DFT results

When beta-cupric selenide is calculated with r²SCAN, the luminous transmittance of a 10 nm thick film is 52 %.